Crystal & Symmetry & Case & Functional & Remark & Result \\
\hline
an O vacancy with 2 N in place of 2 O beside it near the interface of amorphous Al2O3 on amorphous InGaZn4O7 & - & 0.1 Å into the amorphous Al2O3 from interface 1 & TASK & one site in one model; the glass itself may hold the carrier; involves a charge at which two N have bonded as N2 or its anion; the defect moves or rebonds away from this site; includes a wider rearrangement of the stack; the same calculation in HSE06 missed its lab check & transition level above valence band of amorphous InGaZn4O7 (+6/+5) 0.29 eV; transition level above valence band of amorphous InGaZn4O7 (+5/+4) 0.74 eV; transition level above valence band of amorphous InGaZn4O7 (+5/+3) 0.67 eV \\
monoclinic ZrO$_2$ & P2$_1$/c, monoclinic & pair made of a carbon-on-oxygen substitution and a germanium-on-zirconium substitution, charge -1, spin 1/2, on the O site with 4 Zr at a mean 2.21 Å, about C1 symmetry, nucleus: Zr with 6 O at 2.07 to 2.29 Å and 1 C at 2.50 Å, 2.5 Å from the atom with the most spin & DD-PBE0 on HSE06 geometries & this charge is never the stable one; the isotropic part lacks core polarization & axial ⁹¹Zr hyperfine coupling b (A∥ = a + 2b) -2.16 MHz \\